Formula & Symmetry & System & Theory & Remark & Result \\
\hline
In$_{2}$Ge$_{2}$O$_{7}$ & C2/m, no. 12 & at 9 GPa & GLLB-SC & - & mean electron mass 0.32 m_e \\
FeK$_{2}$O$_{4}$ & Cmcm, no. 63 & - & PET-OMat-S (machine-learned potential) & - & volume 18.7 Å³/atom \\
Hf$_{5}$P$_{4}$ & I4/m, no. 87 & - & PET-OMAD-S (machine-learned potential) & - & volume 20.4 Å³/atom \\
SnNi$_{5}$As$_{2}$ & Immm, no. 71 & - & r2SCAN meta-GGA & - & volume 13.4 Å³/atom \\
Sc$_{2}$Sr$_{3}$O$_{6}$ & I4/mmm, no. 139 & - & GW (G0W0@r²SCAN) & - & calculated smallest direct gap 4.068 eV \\
Mn$_{2}$GeAl & P4/mmm, no. 123 & - & HLE17 & - & calculated band gap 0.00 eV \\
SiNH6F & R3m & - & r²SCAN-L & - & median energy of the optical transitions 10.32 eV \\
BiSbSe$_{3}$ & P-1, no. 2 & - & r2SCAN meta-GGA & doubtful & mean electron mass 0.17 m_e \\
GaAl & Cmcm, no. 63 & - & r2SCAN meta-GGA & without LO-TO splitting & top optical phonon 270 cm-1 \\
SnHf$_{2}$S$_{2}$Se$_{4}$ & P3m1, no. 156 & at 3 GPa & OFR2 & - & hole mass (harmonic mean over directions) 0.283 m_e \\
ZnSnPbSe$_{3}$ & I4mm, no. 107 & at 1 GPa & GGA-PBEsol & doubtful: the average over energy may be far from the value at the Fermi level itself, and can even change the other way & density of states within about 0.2 eV of the Fermi level 0.142 states/eV per atom \\
Ti$_{2}$WZr$_{2}$C$_{5}$ & R3m, no. 160 & R3m order with 12% unlike pairs & r²SCAN+SOC & doubtful: it includes the strain energy of another functional's geometry & energy of formation -0.81 eV/atom \\
Cd5Zn2Se2Te5 & R3m & +2.4% uniaxial strain along [0001] & Stillinger-Weber (force field) & - & energy relative to the unstrained cell 3.666 meV/atom; uniaxial stress, positive in tension 1.623 GPa \\
TaSr$_{2}$NO$_{3}$ & Immm, no. 71 & at 2 GPa & M11 & - & calculated smallest direct gap 7.056 eV \\
ZnAg$_{2}$Sc & Fm-3m, no. 225 & - & DFT-LDA & - & volume 16.3 Å³/atom \\
NaBaCoH6 & F-43m & - & RPA@r²SCAN & - & energy of formation -0.38 eV/atom \\